First-principles data

## Ga₇N₃As₃Sb in Imm2, -1% strain applied along the [100] axis
PET-MAD-S 1.6 (machine-learned potential) results
energy difference ΔE with respect to the unstrained lattice: 0.756 meV atom⁻¹
longitudinal stress in uniaxial tension (+) or compression (−): -1.285 GPa

## Ti5TaSb2 in P-4m2, -2% uniaxial strain along [001]
MACE-MPA-0 (machine-learned potential) results
energy difference ΔE with respect to the unstrained lattice: 4.729 meV atom⁻¹
longitudinal stress in uniaxial tension (+) or compression (−): -4.381 GPa

## 3R graphite (carbon), +1% strain applied along the [0001] axis
r2SCAN+rVV10 results
energy difference ΔE with respect to the unstrained lattice: 0.041 meV atom⁻¹
longitudinal stress in uniaxial tension (+) or compression (−): 0.396 GPa

## CoCuInSb in P2/m, +1.6% strain applied along the [010] axis
MACE-MPA-0 (machine-learned potential) results
energy difference ΔE with respect to the unstrained lattice: 1.094 meV atom⁻¹
longitudinal stress in uniaxial tension (+) or compression (−): 1.223 GPa

## V2O5 in Pbam, +3% shear strain between [010] and [001]
DFT-r2SCAN results
energy difference ΔE with respect to the unstrained lattice: 1.415 meV atom⁻¹
shear stress component: 1.120 GPa

## In₆AlSb₇ in R3m, -2% strain applied along the [0001] axis
DFT-PBEsol results
energy difference ΔE with respect to the unstrained lattice: 2.967 meV atom⁻¹
longitudinal stress in uniaxial tension (+) or compression (−): -1.385 GPa

## GaBPAs in R3m, +1.2% biaxial strain in the (0001) plane
BEEF-vdW results
energy difference ΔE with respect to the unstrained lattice: 3.178 meV atom⁻¹
half-trace of the in-plane stress tensor (compression negative): 2.452 GPa

## Zn₂V₃MnO₈ in R3̄m, -0.75% (0001) biaxial strain
MACE-MPA-0 (machine-learned potential) results
energy difference ΔE with respect to the unstrained lattice: 1.021 meV atom⁻¹
half-trace of the in-plane stress tensor (compression negative): -1.950 GPa

## LiTlTiF₆ in P312, +1.5% (0001) biaxial strain
DFT-r2SCAN results
energy difference ΔE with respect to the unstrained lattice: 0.833 meV atom⁻¹
half-trace of the in-plane stress tensor (compression negative): 0.849 GPa

## MgPdAu₆ in I4/mmm, -0.8% (001) biaxial strain
PET-OMat-S (machine-learned potential) results
energy difference ΔE with respect to the unstrained lattice: 0.643 meV atom⁻¹
half-trace of the in-plane stress tensor (compression negative): -0.774 GPa

## In₄N₃P in Cm, +2.4% (001) biaxial strain, out-of-plane dimension fixed
DFT-r2SCAN results
energy difference ΔE with respect to the unstrained lattice: 14.59 meV atom⁻¹
half-trace of the in-plane stress tensor (compression negative): 5.448 GPa

## wolfram (W) in Pm3̄n, -1.5% strain applied along the [110] axis
PET-OMat-S (machine-learned potential) results
energy difference ΔE with respect to the unstrained lattice: 3.388 meV atom⁻¹
longitudinal stress in uniaxial tension (+) or compression (−): -4.453 GPa

## Ga₆AlN₂As₅ in Cm, -1.2% strain applied along the [010] axis
PET-OMAD-S (machine-learned potential) results
energy difference ΔE with respect to the unstrained lattice: 0.936 meV atom⁻¹
longitudinal stress in uniaxial tension (+) or compression (−): -1.381 GPa

## SiGe₄C₃ in I4̄2m, +4.5% (100) biaxial strain
DFT-r2SCAN results
energy difference ΔE with respect to the unstrained lattice: 46.49 meV atom⁻¹
half-trace of the in-plane stress tensor (compression negative): 11.08 GPa

## Ga₂TeSe in P6₃mc, +1.6% (0001) biaxial strain, out-of-plane dimension fixed
r2SCAN+D3(BJ) results
energy difference ΔE with respect to the unstrained lattice: 4.422 meV atom⁻¹
half-trace of the in-plane stress tensor (compression negative): 1.674 GPa

## zinc aluminate spinel in Fd3̄m, strained +3% in shear between [001] and [110]
MACE-MPA-0 (machine-learned potential) results
energy difference ΔE with respect to the unstrained lattice: 3.625 meV atom⁻¹
shear stress component: 3.968 GPa